Calculated properties

With r²SCAN, we obtain for Ra<sub>2</sub>NiN<sub>2</sub> (space group I4/mmm) a convex hull distance ΔE<sub>hull</sub> of 0.0 meV/atom, an atomisation energy per atom of 3.90 eV atom⁻¹, a crystal density of 7.70 g/cm^3 and a ΔH<sub>f</sub> (incl. SOC) of -0.469 eV atom⁻¹.
With r²SCAN, we obtain for Ca2Au6Si3 (space group P-62m) a stiffness coefficient c<sub>11</sub> of 146 GPa, a stiffness coefficient c<sub>12</sub> of 87.3 GPa, a stiffness coefficient c<sub>13</sub> of 58.2 GPa, a stiffness coefficient c<sub>33</sub> of 142 GPa and a stiffness coefficient c<sub>44</sub> of 20.8 GPa.
With r²SCAN, we obtain for Ta<sub>5</sub>Nb<sub>2</sub>W (space group Pbam) a Bader partial charge averaged over Ta sites of 0.15 e, a Bader partial charge averaged over Nb sites of 0.14 e and a Bader partial charge averaged over W sites of -1.05 e.
Calculations on Gd<sub>2</sub>Co<sub>2</sub>I (space group P-6m2) with r²SCAN yield a magnetic moment of 0.00 Bohr magnetons per atom.
Calculations on Sc<sub>3</sub>HfCu<sub>2</sub> (space group P4mm) with r²SCAN yield a L* of 78, a CIELAB a* of -1, a b* coordinate in CIELAB colour space of 5 and a metric chroma C*<sub>ab</sub> of 6.
With r²SCAN+rVV10, we obtain for TaWSe4 (space group P-6m2) a reflectance at 450 nm of 42 %, a reflectance at 550 nm of 33 %, a reflectance at 633 nm of 31 % and a reflectance at 650 nm of 31 %.
With r²SCAN, we obtain for MnFe<sub>2</sub>Co<sub>3</sub>Sn<sub>6</sub> (space group P2/m) a nearest-neighbour Fe–Co distance of 2.55 Å, a nearest-neighbour Mn–Co distance of 2.59 Å, a nearest-neighbour Fe–Sn distance of 2.61 Å and a nearest-neighbour Co–Sn distance of 2.62 Å.
Calculations on KSnF3 (space group P-1) with r²SCAN + spin-orbit coupling yield a r2SCAN band gap with spin-orbit coupling of 3.72 eV.